Calculated properties

amorphous La–Al–O (20 at.% La, 20 at.% Al and 60 at.% O), arsenic incorporated on the oxygen site (As_O), mean value for the sites sampled | hybrid DFT (HSE06) (remark: this method failed its lab check; a learned potential made the glass) | effective correlation energy U for charge state 0: -0.34 eV